Computed values

C1 Hf2 N1 (R-3m, rhombohedral)
functional: Ziman's formula (on r²SCAN's electron-phonon coupling, with PBEsol's spin-orbit correction)
r2SCAN phonon-limited temperature coefficient of resistivity α at 300 K with any correction for spin-orbit coupling: 0.457 % per K

Al1 Te1 (P63/mmc, hexagonal)
functional: DFT-HSE06
calculated direct band gap: 2.47 eV

Ge2 Te3 (P-31m, trigonal), (10-13) face
functional: r²SCAN+rVV10
surface energy per unit area: 0.26 J/m2

Mg1 Te3 Zn2 (Imm2, orthorhombic)
functional: phonons at Γ and the response to a field (r²SCAN+rVV10)
DC dielectric constant specified in the AMSET settings: 9.2
effective polar-optical-phonon (POP) energy: 28 meV

In11 Se16 (P-4m2, tetragonal)
functional: DFT-r2SCAN
bandwidth of hyperbolic dispersion: 0.00 eV
chroma √(a*² + b*²): 5
color coordinate L*: 59
a* (redness/greenness): 0.00
b*: -5
lowest plasma energy ħω_p over all polarisations: 1.63 eV

B4 O7 Sr1 (Pmn21, orthorhombic), temperature: 300, grain: 20, mass of: Sr, mass: 16.0
functional: Boltzmann equation in the hybrid HSE06, with Sr's mass set to 16
HSE06 mean phonon thermal conductivity κph from the Boltzmann transport equation for 20 nm grains at 300 K with the mass of one atomic species altered: 7.29 W/(m K)

LaAgHg5 (P4/mmm)
functional: DFT-r2SCAN
volume per atom: 25.6 Å3/atom

ordered Mg0.8Hg0.2S (R3m, rhombohedral)
functional: DFT-HSE06
calculated E_gap: 2.31 eV

As3 Sb1 Se6 (P21/m, monoclinic)
functional: DFT-HSE06
calculated direct band gap: 1.08 eV

Zr5Sb3N (P63/mcm)
functional: DFT-r2SCAN
volume per atom: 19.7 Å3/atom

Sr6PdAu2 (Pnnm)
functional: DFT-r2SCAN
density: 4.61 g/cm3
formation energy ΔEcp relative to the most competing phases: 16 meV atom⁻¹
atomisation energy per atom: 2.94 eV atom⁻¹
D(EF): 0.38 per eV per atom

A15 Mo3Ir, (100) face
functional: DFT-PBEsol
work function: 4.58 eV

B2 Ca1 O4 (P21/c, monoclinic)
functional: r²SCAN+U
total magnetic moment per atom: 0.00 μB per atom

rhombohedral Ni3Se2 (R32, rhombohedral)
functional: DFT-r2SCAN
total magnetic moment per atom: 0.00 μB per atom

Ni1 Pt1 Si2 (P21/m, monoclinic), (11-1) face, spin polarization neglected
functional: DFT-r2SCAN
surface energy per unit area: 1.45 J/m2

Y2AgAl3 (R-3m)
functional: DFT-r2SCAN
r.m.s. velocity on the Fermi surface: 5.36 10⁵ m/s
a-axis plasma frequency: 4.42 eV
plasma frequency along the b axis: 4.42 eV
plasma frequency for light polarized along c: 4.85 eV

V3O2Te4 (C2/m)
functional: DFT-r2SCAN
remark: the magnetic order is undecided
total magnetic moment per atom: 0.61 μB per atom

Ba3 Fe1 Nb2 O9 (C2/m, monoclinic)
functional: r²SCAN+U
highest magnetic moment on any atom: 3.47 μ_B
magnetization: 0.00 T
E(lowest non-FM order) − E(FM): -3.8 meV per magnetic atom

MgGaF5 (C2221), (101) surface
functional: DFT-r2SCAN
surface energy per unit area: 0.80 J/m2

Mg2SnSiP4 (I-4)
functional: Boltzmann equation in r²SCAN
proportion of κL due to wave-like phonon tunnelling at 300 K (Boltzmann equation, r2SCAN): 0.52 %
κL,max/κL,min (r2SCAN, 300 K): 1.02
minimum over directions of the r2SCAN lattice thermal conductivity (LTC) at 300 K: 16.68 W/(m K)
mean fractional phonon linewidth ⟨Γ/ω⟩ at T = 300 K from r²SCAN: 0.6 %
r2SCAN BTE lattice thermal conductivity at 300 K, averaged over x, y and z: 16.92 W/(m K)

V1 Zn2 (Cmmm, orthorhombic)
functional: r²SCAN+rVV10
K0: 114 GPa

Mg1 N2 Ta1 (R-3m, rhombohedral)
functional: DFT-r2SCAN
total magnetic moment per atom: 0.00 μB per atom

ZnMn2O4 (I41/amd)
functional: DFT-r2SCAN
density: 5.28 g/cm3
formation energy ΔEcp relative to the most competing phases: -14 meV atom⁻¹
atomisation energy per atom: 4.75 eV atom⁻¹
measured: density = 5.18 g/cm³ (hetaerolite)

Co1 Ga3 Y4 (Pmm2, orthorhombic)
functional: DFT-r2SCAN
volume per atom: 23.1 Å3/atom